According to SevenNet-l3i5+D3(BJ) (machine-learned potential), neutral Mg_Zn (site 2 of 4) in MgZnO2 in P3m1 (48-atom supercell, elemental reference states) has an E_f of -2.52 eV. According to DFT (PBE), neutral In_Al (site 1 of 2) in InGa3Al2As6 in P3m1 (36-atom supercell, elemental reference states) (remark: doubtful) has an E_f of 0.52 eV. According to PW91, neutral v_Sc (site 1 of 2) in Sc3AlN4 in R-3m (32-atom supercell, elemental reference states) (remark: doubtful: it includes the strain energy of another functional's geometry) has an E_f of 9.28 eV. At the PET-OMat-S (machine-learned potential) level, neutral Si_i in FeB-type HfSi (32-atom cell, Hf-rich growth conditions) shows an E_f of 5.92 eV. At the DFT-LDA level, neutral Cd_Sn (site 3 of 5) in CdSn5S6 in Pm (24-atom supercell, elemental reference states) (remark: doubtful: it includes the strain energy of another functional's geometry) shows an E_f of 0.54 eV. At the r2SCAN meta-GGA level, a neutral Zr vacancy in ZrTa4C5 in R-3m (40-atom cell, from the pure elements) shows an E_f of 5.88 eV. At the DFT-LDA level, neutral v_Li in LiH in R-3m (H-rich chemical potentials, 54 atoms per supercell, biaxial ε∥ = -2.4% in (111)) (remark: doubtful: it includes the strain energy of another functional's geometry) shows an E_f of 2.02 eV. According to DFT (PBEsol), a neutral Al interstitial in In2AlAs3 in I-4m2 (30-atom cell, from the pure elements) has an E_f of 2.65 eV. At the DFT (PBE) level, neutral v_In (site 2 of 3) in In3GaO6 in R3 (40-atom supercell, elemental reference states) shows an E_f of 8.06 eV. According to SevenNet-l3i5 (machine-learned potential), neutral v_N in Ti2N2O in Cmc21 (30-atom supercell, elemental reference states) has an E_f of 3.71 eV. At the rev-vdW-DF2 level, neutral v_Zr (site 2 of 2) in ZrC in R3m (28-atom cell, C-rich growth conditions) shows an E_f of 5.00 eV. According to DFT (PBEsol), neutral B_i in VMo3N4 in P-3m1 (32-atom supercell, elemental reference states) has an E_f of 4.19 eV.